Calculated properties

HfRh on Si(111) was studied in r²SCAN, where its interface energy equals -0.15 J/m². the amorphous SiO2/largely crystalline HfO2 stack with an Ta–Pr oxide layer, 75% Ta and 25% Pr was studied in r2SCAN with HSE06's opening (remark: a learned potential made the glass; 4f levels left out), where its computed slab gap equals 4.821 eV. Within r2SCAN with HSE06 band edges, the crystalline ZrN–a-ZrO2 interface, with 2 O/nm² at the interface (remark: a learned potential made the glass; doubtful) is found to have a hole barrier of 4.09 eV. Within r²SCAN, the largely disordered Ti3Be–a-HfO2 interface (remark: a learned potential made the glass; this method failed its lab check) is found to have an effective work function of 3.727 eV.